compound, symmetry, theory, remark, formation energy [eV/atom]
HfZrAg2, P4mm, AM05, doubtful: it includes the strain energy of another functional's geometry, -0.14
PtCo2Rh3Al6, Cmmm, DFT-PBEsol, -, -0.89